Computed values

Compound, Space group, Case, Functional, Result, experiment
La2GaAlO6, C2/m, -0.5% isotropic strain within the (001) plane, LDA, cell parameter a 9.246 Å; lattice parameter b 5.332 Å; unit-cell edge length c 5.411 Å; density ρ 7.177 g/cm³; average nearest-neighbor distance 1.990 Å; min. Al–1NN distance 1.878 Å, -
Sn2Ge2C, Cm, -, PBE, cell parameter a 13.09 Å; lattice parameter b 3.948 Å; unit-cell edge length c 9.984 Å; density ρ 5.798 g/cm³; average nearest-neighbor distance 2.288 Å; cell angle beta (conventional cell) 118.8 °, -
fluorite-type AuIn2, -, -, PBEsol, cell parameter a 6.534 Å; density ρ 10.16 g/cm³; average nearest-neighbor distance 2.829 Å, "a = 6.52 Å (fluorite, 298 K), density 10.3 g/cm³"
Sc3In2N5, Immm, under an applied pressure of 10 GPa, LDA, cell parameter a 3.146 Å; lattice parameter b 4.452 Å; unit-cell edge length c 15.62 Å; density ρ 6.599 g/cm³; average nearest-neighbor distance 2.188 Å; min. N–1NN distance 2.145 Å, -